First-principles data

Crystal, Symmetry, Theory, Result
F6 Hf1 Na1 Rb1, P-1, LDA, volume per atom 13.4 Å³ per atom
Ba1 Cs1 P7, P21/m, r2SCAN+rVV10, magnetic moment per atom 0.00 μ_B/atom